DFT results

Si(100)-(2×1) slab fully H-capped at the dimers, one H per dimer atom, etch step (*Si)2(*SiH)SiF + HF(g) + H2O(g) → (*Si)2SiF2 + *SiH2 + H2O(g) (HF breaking the Si-Si dimer bond, with H2O as the proton's relay), 1.18 nm² cell; transition-state theory on RPBE//r2SCAN+rVV10 (remark: r2SCAN+rVV10 missed its lab check on barriers); log10 of the unimolecular rate constant in s⁻¹ at 25 °C, adsorbed state to transition state -12.2; log10 of the unimolecular rate constant in s⁻¹ at 250 °C, adsorbed state to transition state -2.2
α-cristobalite SiO2(101) terminated by 4.9 non-geminal single silanol groups per nm², reaction O-InMe2* + H2O + H2O → O-InMe(OH)* + CH4 + H2O (co-reactant's ligand exchange; following O-H* + InMe3 → O-InMe2* + CH4; the grafted In is bonded to one O and one OH of the surface), 1.63 nm² cell; transition-state theory on ωB97M-V//r2SCAN+rVV10 (remark: r2SCAN+rVV10 missed its lab check on barriers); log10 of the rate coefficient in s⁻¹ for crossing the barrier out of the adsorbed state at 100 °C -3.4; log10 of the rate coefficient in s⁻¹ for crossing the barrier out of the adsorbed state at 200 °C 0.0; log10 of the rate coefficient in s⁻¹ for crossing the barrier out of the adsorbed state at 300 °C 2.3; log10 of the rate coefficient in s⁻¹ for crossing the barrier out of the adsorbed state at 400 °C 3.9
otherwise clean germanium (001)-(2×1) surface whose top atomic layer is silicon, reaction Cl* + H* → HCl(g) (recombinative desorption) at neighbouring atoms of two dimers in one row (Si-Cl and Si-H), 2.56 nm² cell; transition-state theory on HSE06-D3(BJ)//r2SCAN+rVV10 (remark: r2SCAN+rVV10 missed its lab check on barriers; a state with two lone dangling bonds may have a lower, spin-polarized form; the products lie above the transition state; the saddle may be that of another motion); log10 of the rate coefficient for crossing the barrier, in s⁻¹, at 300 °C -6.3; log10 of the rate coefficient for crossing the barrier, in s⁻¹, at 400 °C -3.3; log10 of the rate coefficient for crossing the barrier, in s⁻¹, at 500 °C -1.0